First-principles data

NaICl$_4$ [C2/c, no. 15] | r²SCAN+rVV10 (remark: elastically unstable) | elastic constant C$_{46}$ -1.8 GPa
Ag5SeF2 [Cm] | DFT (r2SCAN) | elastic constant C$_{11}$ 85.9 GPa | elastic constant C$_{12}$ 55.5 GPa | elastic constant C$_{13}$ 60.1 GPa | elastic constant C$_{22}$ 77.8 GPa | elastic constant C$_{23}$ 64.6 GPa | elastic constant C$_{33}$ 81.3 GPa
C$_4$H$_3$NO$_3$ [P2$_1$/c, no. 14] | r²SCAN+rVV10 | elastic constant C$_{11}$ 23.1 GPa | elastic constant C$_{12}$ 20.8 GPa | elastic constant C$_{13}$ 10.1 GPa | elastic constant C$_{22}$ 27.7 GPa | elastic constant C$_{23}$ 14.2 GPa | elastic constant C$_{33}$ 45.2 GPa
CoCrS$_3$ [P2$_1$/m, no. 11] | DFT (r2SCAN) | elastic constant C$_{46}$ 11.3 GPa